First-principles data

monoclinic Hg6 S1 Se2 Te3 (space group No. 6) by DFT-r2SCAN -> average distance from the Hg site to its 4 nearest neighbors 2.747 angstrom
monoclinic copper mercury indium selenide (Cu<sub>2</sub>HgIn<sub>2</sub>Se<sub>5</sub>) (space group No. 8) by DFT-r2SCAN -> average distance from the Hg site to its 4 nearest neighbors 2.683 angstrom
monoclinic Hg4 S1 Se2 Te1 (space group No. 6) by DFT-PBEsol -> average distance from the Hg site to its 4 nearest neighbors 2.674 angstrom